A La vacancy next to F replacing O in hexagonal La2O3 [#164] (charge -3, spin 1/2, on the O site with 4 La at a mean 2.39 Å, about Cs symmetry, nucleus: La with 7 O at 2.31 to 2.72 Å, 3.96 Å from the atom with the most spin, mean of 2 alike) was studied in HSE (remark: hardly checked against measurements for such a metal; the orbital term is left out, and may be large; the isotropic part lacks core polarization), where its eigenvalue of the ¹³⁹La hyperfine interaction tensor with the smallest absolute value equals 16.5 MHz, its intermediate-magnitude principal value of the ¹³⁹La hyperfine tensor equals 17.0 MHz and its largest-magnitude principal value of the ¹³⁹La hyperfine tensor equals 17.6 MHz.